DFT results

At the r2SCAN level, Cr3 Ge2 V3 [R32, no. 155] shows an incompressibility of 116 GPa.
According to r2SCAN, Ga3 Rh2 Sr2 [C2/m, no. 12] has a hyperbolic spectral bandwidth Δ(ħω) of 0.00 eV and an average interband ε₂ between 800 and 2500 nm of 35.
According to r2SCAN shifted to the HSE06 gap, Cu1 Pd1 Rb1 Se5 [P21/m, no. 11] has a long-wavelength index of refraction of 2.93, an ion-clamped dielectric constant of 8.59, an index of refraction at 589 nm of 4.02, a zero-frequency electronic birefringence Δn(0) of 0.176, a Δn(589 nm) of 1.009 and a photon energy hν at the 1 per micron onset of direct absorption of 1.85 eV.
According to r2SCAN, Al1 Cr1 V1 [C2/m, no. 12] has a computed energy band gap of 0.29 eV.
At the r2SCAN level, As2 Li1 O7 Sc1 [C2, no. 5] shows an average Bader charge of Li of 0.93 e, an average Bader charge of Sc of 2.19 e, an average Bader charge of As of 2.89 e and an average Bader charge of O of -1.27 e.
At the HSE06 level, C6H12N2O7Te [P-1, no. 2] shows a computed energy band gap of 4.24 eV.
At the r2SCAN level, Sr3Ca4Sn3N2 [Cmmm] shows an optical dielectric constant (real part, 633 nm) of 7.0 and an imaginary part of the dielectric function at 633 nm of 10.
According to r2SCAN, C1 Pu3 Sn1 [Pm-3m, no. 221] has a saturation magnetisation μ_0M_s of 1.57 T and an electron spin polarisation at ε_F of 94 %.
According to r2SCAN, Al1 Cu1 Zr4 [P4/mcc, no. 124] has an incompressibility K of 99.8 GPa.
According to r2SCAN, B2 Ir5 P1 Sc2 [P4/mbm, no. 127] has an ε″ (interband, 3 eV) of 17 and an ε″ (interband, 5 eV) of 14.
At the r2SCAN level, Al1 Cr1 Mg14 [P-6m2, no. 187] shows a per-atom electron population of the occupied Cr(3d) states of 5.2, an occupied Cr 3d band centre relative to E_F of -1.94 eV, a per-atom electron population of the occupied Al(3p) states of 3.6 and an occupied Al 3p band centre relative to E_F of -2.60 eV.
At the r2SCAN+rVV10 level, RhBi2 [Pnnm] shows an average QTAIM atomic volume of Rh of 19.8 Å^3 and an average QTAIM atomic volume of Bi of 26.8 Å^3.